First-principles data

formula	space group	system	theory	result	measured
wurtzite CdO (10-10) surface	-	15.7 Å film	PBE+D3(BJ)	ionization potential 5.5 eV	-
In8RuP6As3	Cm	far pair	r²SCAN+rVV10	calculated widest gap in the density of states around E_F 0.270 eV; calculated HOMO-LUMO gap 0.000 eV	-
In4Al4As7Sb	Pm	S on the As site (SAs) (site 6 of 7), 1 in 14	PBE	lattice parameter a 8.509 Å; b 4.260 Å; lattice parameter c 12.03 Å; average distance from the dopant site to its 4 nearest neighbors 2.631 Å; ΔV/V (per-atom volumes) 0.300 %	-
reidite (ZrSiO4)	I41/a	neutral Si-on-Zr antisite (SiZr), 24-atom cell	PBE	average outward displacement of the defect's nearest neighbors -0.048 Å; largest displacement magnitude among host-lattice atoms 0.366 Å	-
PtPdTe4	P21/c	(010) surface, 13.5 Å film	PBE	electron work function 4.5 eV	-
NiTiCl6	R3	isolated sheet, 2 layers	rev-vdW-DF2	ionization potential 7.0 eV	-
Ti2CN	R-3m	neutral N-on-C antisite (NC), under +1.5% of biaxial strain in the (0001) plane ({111} on the underlying cubic axes), 28-atom cell, from the pure elements	LDA	E_form -2.5 eV	-
ZrSnN2Cl2	C2/m	isolated sheet, 2 layers	HSE06@PBE	ionization potential 7.8 eV	-
CoNi4Al5 (110) surface	P4/mmm	6.0 Å film	PBEsol	average distance from each atom to its closest neighbor 2.425 Å; height difference between the highest and lowest nuclei in the film 4.235 Å; shortest interatomic distance 2.367 Å	-
CuAl7 (110) surface	Pmmm	9.1 Å film	PBEsol	electron work function 4.1 eV	-
cubic Ag2O	Pn-3m	-	PBE	mass per unit volume 6.914 g/cm^3; average distance from each atom to its closest neighbor 2.083 Å; lattice parameter a 4.810 Å; average distance d_avg from Ag to the 2 nearest atoms 2.083 Å	density = 7143 kg/m³ (290 K), a = 4.726 Å (cubic C3)
HfTaNb4N6	Pm	neutral vacancy on the N sublattice (VN) (next to 1 Hf, 3 Nb and 2 Ta), 24-atom cell, from the pure elements	PET-MAD-S 1.6 (machine-learned potential)	E_form 2.2 eV	-
In2AlAs2Sb	Imm2	neutral vacancy on the Sb sublattice (VSb), 30-atom cell	PBE	average outward displacement of the defect's nearest neighbors -0.103 Å; largest displacement magnitude among host-lattice atoms 0.667 Å	-
Hf2S2SeTe	Pm	-	r²SCAN+D3(BJ)	heat of formation -1.6 eV/atom	-
Rb2SiF6 (110) surface	Fm-3m	6.1 Å film	r²SCAN	ionization potential 8.5 eV	-
BaSrTi2O6	I4mm	N on the O site (NO) (6-fold site), 1 in 18	PBEsol	energy of substitution 5.2 eV	-